First-principles data

HSE06 hybrid DFT predicts that MnCa2O3 (Immm) has a calculated band gap of 3.3 eV. HSE12 predicts that the (0 1 0) face of CsCNSe (Pnma) (6.3 Å film) has a calculated band gap of 5.0 eV. r2SCAN meta-GGA gives the (1 1 0) face of Pd4Nb5As4 (I4/m) (14.8 Å film) a calculated band gap of 0.0 eV. HSE12s predicts that the (11-20) face of Sn2Pd4MgSr (R-3m) (11.3 Å film) has a calculated band gap of 0.0 eV. B3LYP predicts that SnGe3Se3S (Amm2) has a calculated band gap of 1.1 eV. r2SCAN meta-GGA predicts that CoRu5Ni2Cu6 (Amm2) has a calculated band gap of 0.0 eV. optPBE-vdW predicts that CrRaS2 (P4/nmm) has a calculated band gap of 0.0 eV. DFT (PBEsol) predicts that Pd4PtZr (F-43m) has a calculated band gap of 0.0 eV. DFT (PBEsol) gives the (1 0 0) face of WTa10 (C2/m) (5.8 Å film) a calculated band gap of 0.0 eV. HISS predicts that the (010) surface of FeCo5Al6 (Cmmm) (6.0 Å film) has a calculated band gap of 0.0 eV. HSE06 hybrid DFT predicts that the (11-20) face of VTi2WC4 (R3m) (7.5 Å film) has a calculated band gap of 0.0 eV. DFT (PBEsol) gives the (10-10) surface of PdGaO2 (R-3m) (8.4 Å film) a calculated band gap of 0.0 eV.